Computed values

Calculations on Sc6As2PSb3 (C2/m) with WC (remark: doubtful: it includes the strain energy of another functional's geometry) yield a formation energy referenced to the R-3m phases of Sc2AsSb and Sc2PSb of 1.882 meV atom⁻¹.